Calculated properties

We ran the RPA on the bulk modulus (on r²SCAN's orbitals) on Ta4AlC3 MAX phase and found that its RPA bulk modulus is 246 GPa. Experiment gives it a bulk modulus of 261 GPa (high-pressure X-ray diffraction).
We ran the RPA on the bulk modulus (on r²SCAN's orbitals) on CaNi12B6 [R-3m] and found that its RPA bulk modulus is 176 GPa.
We ran the RPA on the bulk modulus (on r²SCAN's orbitals) on Ti5Al2C3 [R-3m] and found that its RPA bulk modulus is 156 GPa.
When VP2 (vanadium diphosphide) [C2/m] is calculated with the RPA on the bulk modulus (on r²SCAN's orbitals), the RPA bulk modulus is 154 GPa.